Calculated properties

According to DFT-r2SCAN, NiPtAl₂ in P4/mmm has an unscreened Drude plasma energy of 7.10 eV, a lowest bare plasma energy over all polarisations of 6.79 eV, a lowest plasmon energy of 20.23 eV, a localised surface plasmon Q factor (−ε1/ε2) for 633 nm light of 0.09, an absorptance averaged over the solar spectrum in the opaque limit of 36 % and a VLT (10 nm film) of 37 %.